First-principles data

Task: estimate the r2SCAN+rVV10 result for Ba2SnBi4 (I4/mmm).
Answer: formation energy -0.6 eV/atom

Task: estimate the DFT-r2SCAN result for monoclinic BaCeCuS4 (P21/m).
Answer: average net Bader charge per Ba atom 1.49 e, average net Bader charge per Ce atom 1.95 e, average net Bader charge per Cu atom 0.51 e and average net Bader charge per S atom -0.99 e

Task: estimate the r2SCAN shifted to the HSE06 gap result for rhombohedral Mg3MoO6 (R-3).
Answer: direct absorption edge (α = 1 μm⁻¹) 3.94 eV, computed absorption onset energy minus bandgap 0.12 eV, direct absorption edge (α = 10 μm⁻¹) 4.12 eV, direct optical absorption coefficient α at λ = 589 nm 0.00 per μm and η_max of an ideal 0.5 μm thick solar cell (direct transitions only) 0.0 %

Q: What does r2SCAN+rVV10 give for orthorhombic LiTl2AgSe2 (Ibam)?
A: The computed band gap Eg is 0.9 eV.

Task: estimate the DFT-r2SCAN result for tetragonal RaGdCuO2(BO3) (P4bm).
Answer: conduction-band effective mass 1.00 m_e

Task: estimate the DFT-r2SCAN result for monoclinic BaLa2TeO7 (P21/c).
Answer: average net Bader charge per Ba atom 1.60 e, average net Bader charge per La atom 2.18 e, average net Bader charge per Te atom 3.38 e and average net Bader charge per O atom -1.33 e

Task: estimate the r2SCAN shifted to the HSE06 gap result for triclinic Y2Te4SO14 (P-1).
Answer: direct absorption edge (α = 1 μm⁻¹) 5.00 eV, computed absorption onset energy minus bandgap 0.08 eV, direct absorption edge (α = 10 μm⁻¹) 5.24 eV, direct optical absorption coefficient α at λ = 589 nm 0.00 per μm and η_max of an ideal 0.5 μm thick solar cell (direct transitions only) 0.0 %

Q: What does r2SCAN+rVV10 give for rhombohedral ThPuCl6 (R-3)?
A: The atomic volume is 31 Å³/atom.